First-principles data

r2SCAN gives SrAuZnGe2 (space group I-4m2) an EFG tensor eigenvalue V_zz for Sr of 0.47 ×10²¹ V/m², a strontium electric field gradient (EFG) asymmetry parameter of 0.00, a magnitude of the Sr quadrupole coupling constant of 3.49 MHz, a highest pure quadrupole resonance frequency of strontium of 0.582 MHz, an EFG tensor eigenvalue V_zz for Zn of -2.99 ×10²¹ V/m² and a zinc electric field gradient (EFG) asymmetry parameter of 0.00. r2SCAN gives hexagonal AlPdHf (space group P-62c) an EFG tensor eigenvalue V_zz for Hf of 11.7 ×10²¹ V/m², a hafnium electric field gradient (EFG) asymmetry parameter of 0.49, a magnitude of the Hf quadrupole coupling constant of 952 MHz, a highest pure quadrupole resonance frequency of hafnium of 199 MHz, an EFG tensor eigenvalue V_zz for Al of 1.07 ×10²¹ V/m² and an aluminum electric field gradient (EFG) asymmetry parameter of 0.60. r2SCAN gives tetragonal PdRhSrAs2 (space group I-4m2) an EFG tensor eigenvalue V_zz for Sr of -1.64 ×10²¹ V/m², a strontium electric field gradient (EFG) asymmetry parameter of 0.00, a magnitude of the Sr quadrupole coupling constant of 12.1 MHz, a highest pure quadrupole resonance frequency of strontium of 2.01 MHz, an EFG tensor eigenvalue V_zz for Rh of 2.08 ×10²¹ V/m² and a rhodium electric field gradient (EFG) asymmetry parameter of 0.00. r2SCAN predicts that MgCo6As2P2 (space group Amm2) has an EFG tensor eigenvalue V_zz for Mg of 0.70 ×10²¹ V/m², a magnesium electric field gradient (EFG) asymmetry parameter of 0.03, a magnitude of the Mg quadrupole coupling constant of 3.35 MHz, a highest pure quadrupole resonance frequency of magnesium of 1.00 MHz, an EFG tensor eigenvalue V_zz for As of -6.85 ×10²¹ V/m² and an arsenic electric field gradient (EFG) asymmetry parameter of 0.79. r²SCAN+rVV10 predicts that monoclinic C4H6ClN3O4 (space group P2_1/c) has an EFG tensor eigenvalue V_zz for Cl of 0.43 ×10²¹ V/m², a chlorine electric field gradient (EFG) asymmetry parameter of 0.83, a magnitude of the Cl quadrupole coupling constant of 0.851 MHz and a highest pure quadrupole resonance frequency of chlorine of 0.471 MHz. r²SCAN+rVV10 predicts that triclinic C18H18CoN4O6 (space group P-1) has an EFG tensor eigenvalue V_zz for Co of -13.9 ×10²¹ V/m², a cobalt electric field gradient (EFG) asymmetry parameter of 0.71, a magnitude of the Co quadrupole coupling constant of 142 MHz and a highest pure quadrupole resonance frequency of cobalt of 28.7 MHz. r2SCAN gives hexagonal SnPd2Te (space group P-6m2) an EFG tensor eigenvalue V_zz for Pd of -5.14 ×10²¹ V/m², a palladium electric field gradient (EFG) asymmetry parameter of 0.00, a magnitude of the Pd quadrupole coupling constant of 82.0 MHz, a highest pure quadrupole resonance frequency of palladium of 24.6 MHz, an EFG tensor eigenvalue V_zz for Sn of 12.1 ×10²¹ V/m² and a tin electric field gradient (EFG) asymmetry parameter of 0.00. r2SCAN predicts that Cs2Sr(TeO3)2 (space group R-3m) has an EFG tensor eigenvalue V_zz for Cs of -2.75 ×10²¹ V/m², a cesium electric field gradient (EFG) asymmetry parameter of 0.00, a magnitude of the Cs quadrupole coupling constant of 0.228 MHz, a highest pure quadrupole resonance frequency of cesium of 0.049 MHz, an EFG tensor eigenvalue V_zz for Sr of -3.50 ×10²¹ V/m² and a strontium electric field gradient (EFG) asymmetry parameter of 0.00. r2SCAN gives hexagonal PdYSb (space group P6_3mc) an EFG tensor eigenvalue V_zz for Sb of 6.64 ×10²¹ V/m², an antimony electric field gradient (EFG) asymmetry parameter of 0.00, a magnitude of the Sb quadrupole coupling constant of 87.2 MHz and a highest pure quadrupole resonance frequency of antimony of 26.1 MHz. r²SCAN+rVV10 predicts that LaYS3 (space group P21/m) has an EFG tensor eigenvalue V_zz for La of 7.61 ×10²¹ V/m², a lanthanum electric field gradient (EFG) asymmetry parameter of 0.82, a magnitude of the La quadrupole coupling constant of 37.9 MHz, a highest pure quadrupole resonance frequency of lanthanum of 7.54 MHz, an EFG tensor eigenvalue V_zz for Y of -3.74 ×10²¹ V/m² and an yttrium electric field gradient (EFG) asymmetry parameter of 0.83. r²SCAN+rVV10 predicts that orthorhombic AuLaCaTe3 (space group Cmcm) has an EFG tensor eigenvalue V_zz for Ca of -1.24 ×10²¹ V/m², a calcium electric field gradient (EFG) asymmetry parameter of 0.51, a magnitude of the Ca quadrupole coupling constant of 1.22 MHz, a highest pure quadrupole resonance frequency of calcium of 0.255 MHz, an EFG tensor eigenvalue V_zz for La of -2.04 ×10²¹ V/m² and a lanthanum electric field gradient (EFG) asymmetry parameter of 0.66. r2SCAN predicts that Sr2RhZn3 (space group Pmm2) has an EFG tensor eigenvalue V_zz for Rh of 2.46 ×10²¹ V/m² and a rhodium electric field gradient (EFG) asymmetry parameter of 0.50. r2SCAN predicts that orthorhombic GaSc3O6 (space group Cmc2_1) has an EFG tensor eigenvalue V_zz for Ga of -6.06 ×10²¹ V/m², a gallium electric field gradient (EFG) asymmetry parameter of 0.24, a magnitude of the Ga quadrupole coupling constant of 25.0 MHz and a highest pure quadrupole resonance frequency of gallium of 12.6 MHz. r²SCAN+rVV10 gives rhombohedral Hf4MgTe8 (space group R-3m) an EFG tensor eigenvalue V_zz for Mg of 0.23 ×10²¹ V/m², a magnesium electric field gradient (EFG) asymmetry parameter of 0.00, a magnitude of the Mg quadrupole coupling constant of 1.13 MHz and a highest pure quadrupole resonance frequency of magnesium of 0.338 MHz. r²SCAN+rVV10 gives FrPbAs (space group R3m) an EFG tensor eigenvalue V_zz for Fr of -22.3 ×10²¹ V/m², a francium electric field gradient (EFG) asymmetry parameter of 0.00, an EFG tensor eigenvalue V_zz for Pb of -21.5 ×10²¹ V/m², a lead electric field gradient (EFG) asymmetry parameter of 0.00, an EFG tensor eigenvalue V_zz for As of -8.31 ×10²¹ V/m² and an arsenic electric field gradient (EFG) asymmetry parameter of 0.00. r2SCAN predicts that Y2Cu2Zn (space group Immm) has an EFG tensor eigenvalue V_zz for Zn of 3.83 ×10²¹ V/m², a zinc electric field gradient (EFG) asymmetry parameter of 0.01, a magnitude of the Zn quadrupole coupling constant of 11.3 MHz and a highest pure quadrupole resonance frequency of zinc of 3.39 MHz. r²SCAN+rVV10 predicts that YIn3Se4 (space group R-3m) has an EFG tensor eigenvalue V_zz for Y of 0.172 ×10²¹ V/m² and an yttrium electric field gradient (EFG) asymmetry parameter of 0.00. r2SCAN predicts that OsTe2 (space group Pnnm) has an EFG tensor eigenvalue V_zz for Te of 29.6 ×10²¹ V/m² and a tellurium electric field gradient (EFG) asymmetry parameter of 0.38. r2SCAN gives tetragonal ZnPd2La7 (space group P4/mbm) an EFG tensor eigenvalue V_zz for Pd of 8.83 ×10²¹ V/m², a palladium electric field gradient (EFG) asymmetry parameter of 0.04, a magnitude of the Pd quadrupole coupling constant of 141 MHz, a highest pure quadrupole resonance frequency of palladium of 42.2 MHz, an EFG tensor eigenvalue V_zz for Zn of 0.25 ×10²¹ V/m² and a zinc electric field gradient (EFG) asymmetry parameter of 0.00. r2SCAN gives orthorhombic ZnTaTi (space group Cmme) an EFG tensor eigenvalue V_zz for Ti of 1.34 ×10²¹ V/m², a titanium electric field gradient (EFG) asymmetry parameter of 0.69, a magnitude of the Ti quadrupole coupling constant of 8.02 MHz, a highest pure quadrupole resonance frequency of titanium of 1.63 MHz, an EFG tensor eigenvalue V_zz for Ta of -14.4 ×10²¹ V/m² and a tantalum electric field gradient (EFG) asymmetry parameter of 0.13. r2SCAN predicts that monoclinic Li2P2S6 (space group C2/m) has an EFG tensor eigenvalue V_zz for Li of 0.155 ×10²¹ V/m², a lithium electric field gradient (EFG) asymmetry parameter of 0.11, a magnitude of the Li quadrupole coupling constant of 0.150 MHz, a highest pure quadrupole resonance frequency of lithium of 0.075 MHz, an EFG tensor eigenvalue V_zz for P of -4.36 ×10²¹ V/m² and a phosphorus electric field gradient (EFG) asymmetry parameter of 0.62. r2SCAN gives orthorhombic Cu4YCa2Ge4 (space group Immm) an EFG tensor eigenvalue V_zz for Ca of 0.93 ×10²¹ V/m², a calcium electric field gradient (EFG) asymmetry parameter of 0.51, a magnitude of the Ca quadrupole coupling constant of 0.919 MHz, a highest pure quadrupole resonance frequency of calcium of 0.192 MHz, an EFG tensor eigenvalue V_zz for Y of -3.45 ×10²¹ V/m² and an yttrium electric field gradient (EFG) asymmetry parameter of 0.42. r2SCAN gives hexagonal In9Ni2Sr (space group P6/mmm) an EFG tensor eigenvalue V_zz for Sr of -0.51 ×10²¹ V/m², a strontium electric field gradient (EFG) asymmetry parameter of 0.00, a magnitude of the Sr quadrupole coupling constant of 3.79 MHz, a highest pure quadrupole resonance frequency of strontium of 0.632 MHz, an EFG tensor eigenvalue V_zz for Ni of -0.99 ×10²¹ V/m² and a nickel electric field gradient (EFG) asymmetry parameter of 0.00. r²SCAN+U gives triclinic Fe6OF11 (space group P1) an EFG tensor eigenvalue V_zz for O of -3.58 ×10²¹ V/m², an oxygen electric field gradient (EFG) asymmetry parameter of 0.66, a magnitude of the O quadrupole coupling constant of 2.22 MHz and a highest pure quadrupole resonance frequency of oxygen of 0.621 MHz. r²SCAN+U predicts that orthorhombic Mn2NiO4 (space group Fdd2) has an EFG tensor eigenvalue V_zz for Ni of 6.06 ×10²¹ V/m², a nickel electric field gradient (EFG) asymmetry parameter of 0.99, a magnitude of the Ni quadrupole coupling constant of 23.7 MHz, a highest pure quadrupole resonance frequency of nickel of 13.7 MHz, an EFG tensor eigenvalue V_zz for Mn of 1.20 ×10²¹ V/m² and a manganese electric field gradient (EFG) asymmetry parameter of 0.96. r2SCAN predicts that orthorhombic ordered Ba0.5Ca0.5TiO3 (space group Amm2) has an EFG tensor eigenvalue V_zz for Ba of -7.14 ×10²¹ V/m², a barium electric field gradient (EFG) asymmetry parameter of 0.64, a magnitude of the Ba quadrupole coupling constant of 40.8 MHz, a highest pure quadrupole resonance frequency of barium of 21.7 MHz, an EFG tensor eigenvalue V_zz for Ca of 1.88 ×10²¹ V/m² and a calcium electric field gradient (EFG) asymmetry parameter of 0.51. r2SCAN predicts that rhombohedral GaCu6Pd12 (space group R-3) has an EFG tensor eigenvalue V_zz for Cu of -0.67 ×10²¹ V/m², a copper electric field gradient (EFG) asymmetry parameter of 0.95, a magnitude of the Cu quadrupole coupling constant of 3.57 MHz, a highest pure quadrupole resonance frequency of copper of 2.04 MHz and an EFG tensor eigenvalue V_zz for Ga of -0.03 ×10²¹ V/m². r2SCAN gives monoclinic ZnAuSr (space group C2/m) an EFG tensor eigenvalue V_zz for Sr of -0.79 ×10²¹ V/m², a strontium electric field gradient (EFG) asymmetry parameter of 0.06, a magnitude of the Sr quadrupole coupling constant of 5.83 MHz, a highest pure quadrupole resonance frequency of strontium of 0.971 MHz, an EFG tensor eigenvalue V_zz for Zn of 3.33 ×10²¹ V/m² and a zinc electric field gradient (EFG) asymmetry parameter of 0.16. r2SCAN predicts that rhombohedral Al2ZnPt4La (space group R-3m) has an EFG tensor eigenvalue V_zz for La of -8.66 ×10²¹ V/m², a lanthanum electric field gradient (EFG) asymmetry parameter of 0.00, a magnitude of the La quadrupole coupling constant of 43.1 MHz, a highest pure quadrupole resonance frequency of lanthanum of 9.24 MHz, an EFG tensor eigenvalue V_zz for Zn of 0.32 ×10²¹ V/m² and a zinc electric field gradient (EFG) asymmetry parameter of 0.00. r²SCAN+U predicts that trigonal FeMn13Si2O22 (space group P-3m1) has an EFG tensor eigenvalue V_zz for Fe of 3.37 ×10²¹ V/m², an iron electric field gradient (EFG) asymmetry parameter of 0.00, an EFG tensor eigenvalue V_zz for Si of -0.69 ×10²¹ V/m² and a silicon electric field gradient (EFG) asymmetry parameter of 0.00. r2SCAN predicts that tetragonal W4Ta (space group I4/m) has an EFG tensor eigenvalue V_zz for Ta of -3.00 ×10²¹ V/m², a tantalum electric field gradient (EFG) asymmetry parameter of 0.00, a magnitude of the Ta quadrupole coupling constant of 230 MHz, a highest pure quadrupole resonance frequency of tantalum of 49.2 MHz, an EFG tensor eigenvalue V_zz for W of -2.68 ×10²¹ V/m² and a tungsten electric field gradient (EFG) asymmetry parameter of 0.42. r2SCAN predicts that La3Ni2Ga4 (space group C2/m) has an EFG tensor eigenvalue V_zz for Ni of 8.73 ×10²¹ V/m², a nickel electric field gradient (EFG) asymmetry parameter of 0.07, a magnitude of the Ni quadrupole coupling constant of 34.2 MHz and a highest pure quadrupole resonance frequency of nickel of 17.1 MHz.